Calculated properties

According to HSE06@PBE, ordered Sn0.5Ge0.5S0.5Se0.5 (Pm, No. 6) has a calculated E_gap of 0.96 eV.
At the PBE level, ordered Cd0.5Zn0.5SnO3 (R3, No. 146) (-0.5% biaxial strain parallel to (0001)) shows a CBM effective mass of 0.17 m₀.
At the PBE+rVV10L level, K2NaAsCl6 (Fm-3m) shows an orientationally averaged effective hole mass (harmonic average) of 2.272 m₀.
At the MACE-MPA-0 (machine-learned potential) level, corundum-type In2O3 (R-3c, No. 167) shows a total energy with respect to the Pbcn structure of -23.56 meV per atom.
According to PBEsol, a sheet of As2Se3 (+1.6% uniaxial strain along a shortest lattice vector, other dimensions held) (remark: without LO-TO splitting) has a highest optical phonon frequency at Γ of 289 1/cm.
At the PBE level, ordered Hf0.25Ti0.25Zr0.5O2 (I-42m, No. 121) (ε = +1.5% along [001], all other strain components zero) shows an orientationally averaged effective hole mass (harmonic average) of 1.706 m₀, a strain energy of 1.912 meV per atom and a tension-positive uniaxial stress of 3.952 GPa.
At the PBE level, TiAuAg2 (P4/mmm, No. 123) shows a DOS near EF (about ±0.2 eV) of 0.699 states/eV per atom, an average Fermi velocity of 3.157 10⁵ m/s, a near-EF spin polarization of 24.13 % and a largest on-site spin moment of 0.745 Bohr magnetons.
At the MACE-MPA-0 (machine-learned potential) level, NiV2 (Fm-3m) shows a lowest optical-branch frequency at the BZ center (negative for an imaginary mode) of 172.9 1/cm.
According to PBE, a two-dimensional crystal of InOCl (+2.4% in-plane biaxial strain) has a strain energy of 9.876 meV per atom and a mean in-plane 2D stress (positive = tensile) of 2.649 N/m.
According to HSE06, ordered Sn0.5Si0.5O2 (Imm2, No. 44) (7.5 GPa) has a calculated min. direct gap of 4.825 eV.
At the PBE level, ordered SrHf0.5Zr0.5O3 (P4/mmm, No. 123) shows an E_form of -3.27 eV per atom.
At the rev-vdW-DF2 level, GeSi2C2 (R3m, No. 160) (1.5 GPa) shows a DOS near EF (about ±0.2 eV) of 0.222 states/eV per atom.
At the r²SCAN level, ordered Sn0.25Si0.75O2 (P2/m, No. 10) (ε = +1.5% along [001], all other strain components zero) shows an orientationally averaged effective hole mass (harmonic average) of 1.381 m₀, a strain energy of 2.230 meV per atom and a tension-positive uniaxial stress of 6.034 GPa.
At the r²SCAN level, ordered Hf0.5Zr0.5O2 (Cmmm, No. 65) (remark: doubtful: it includes the strain energy of another functional's geometry) shows a total energy with respect to the C2/m structure of -17.97 meV per atom.
At the r²SCAN level, gamma-MoC (P-6m2) (+0.5% uniaxial strain along [0001]) shows a cell volume per atom of 10.4 Å³/atom.
At the LAK level, Mg2Sb2O7 (C2/m, No. 12) shows an orientationally averaged effective hole mass (harmonic average) of 4.162 m₀.